{"compound": "Hf(NEt2)4 adsorbed on Si(100)-(2×1), with one OH and one H on each dimer, and every OH on the same side of the row", "system": "coverage 0.42 per nm², reacted: HfC16H41N4 (with H from the surface, on O)", "method": "rev-vdW-DF2//r2SCAN+rVV10", "remark": "not checked against measurements; other products may be lower", "reactive adsorption energy from the gas (negative if exothermic) [eV]": -1.81}